* thermal ALD of TiSi2 on Si-terminated C49-TiSi2(021) (axes a < c < b) from Ti(N(CH3)2)2Cl2, then SiH2Cl2, doses: 10 Pa for 2 s then 100 Pa for 10 s, with 5 s purges: a mean-field microkinetic model on optB88-vdW//rev-vdW-DF2 (worse than guessing on published processes) (remark: this model missed its lab check; growth from the precursor alone may be false; the model has no sink for the precursor's carbon, so any that stays limits growth; some by-products' volatility is assumed; no growth of TiSi2, with solid Si3N4 favoured; that may be false, as this functional puts deposition too far uphill) net Si gain per ALD cycle at a substrate temperature of 100 °C 0.00 atoms/nm², net Ti gain per ALD cycle at a substrate temperature of 100 °C 0.00 atoms/nm², net Si gain per ALD cycle at a substrate temperature of 200 °C 0.00 atoms/nm², net Ti gain per ALD cycle at a substrate temperature of 200 °C 0.00 atoms/nm²
* amorphous 1:4:1 indium-gallium-zinc oxide, Ga atom (bonded to 4 O and 1 H; to 4 O without the defect; 1.71 Å from the defect) at an O vacancy holding one H (charge +1; as H on metal; the missing O was bonded to 3 Ga; nearest metals Ga at 1.7 Å, Ga at 1.9 Å, Ga at 2.4 Å, Ga at 3.6 Å and Ga at 3.8 Å): HSE06 on r2SCAN geometries (remark: such values missed their lab check; a learned potential made the glass) nuclear quadrupole coupling constant C_Q of ⁷¹Ga -31.3 MHz